Computed values

When gaseous CuCp(PH3) is calculated with PBE0-D3(BJ), the Cu-C distance (centre to ligand) is 2.185 Å, the Cu-P distance (centre to ligand) is 2.096 Å, the intrinsic atomic orbital charge on the central Cu is 0.74 e and the Bader charge on the central Cu is 0.38 e.
We ran ωB97X-D3(BJ) on gaseous CuMe (name: methylcopper) and found that its Cu-C distance is 1.906 Å.